First-principles data

Task: estimate the r2SCAN+U result for Sr$_2$CoO$_2$Cl$_2$ (space group I4/mmm).
Answer: ρ$_{calc}$ 4.47 g/cc and energy relative to competing phases -33 meV atom⁻¹

Task: estimate the r2SCAN+U result for LiFeSiO$_4$ (space group Pc).
Answer: ρ$_{calc}$ 3.10 g/cc and energy relative to competing phases 81 meV atom⁻¹

Q: What does r2SCAN+rVV10 give for LiCaF$_3$ (space group R3c)?
A: The ρ$_{calc}$ is 3.16 g/cc, the energy relative to competing phases is 78 meV atom⁻¹ and the cohesive energy (E$_{coh}$) is 5.08 eV/atom.

Q: What does r2SCAN+rVV10 give for Li2CN2 (space group I4/mmm)?
A: The ρ$_{calc}$ is 1.56 g/cc, the energy relative to competing phases is -354 meV atom⁻¹ and the cohesive energy (E$_{coh}$) is 4.89 eV/atom.
Experiment gives it a density of 1.51 g/cm³ (tetragonal).

Task: estimate the r2SCAN+rVV10 result for AgBiOS (space group P4/nmm).
Answer: ρ$_{calc}$ 8.63 g/cc, energy relative to competing phases 0 meV atom⁻¹ and cohesive energy (E$_{coh}$) 3.66 eV/atom

Q: What does DFT-r2SCAN give for AgPt2O5 (space group C2/c)?
A: The ρ$_{calc}$ is 9.95 g/cc, the cohesive energy (E$_{coh}$) is 3.89 eV/atom and the density of states at the Fermi energy is 0.15 per eV per atom.

Task: estimate the DFT-r2SCAN result for Rb$_2$CaSi$_4$ (space group P2$_1$/m).
Answer: ρ$_{calc}$ 2.56 g/cc, energy relative to competing phases 29 meV atom⁻¹ and cohesive energy (E$_{coh}$) 3.41 eV/atom

Q: What does r2SCAN+rVV10 give for NaLuSi2O4(OH)4 (space group P21)?
A: The ρ$_{calc}$ is 4.39 g/cc and the cohesive energy (E$_{coh}$) is 5.34 eV/atom.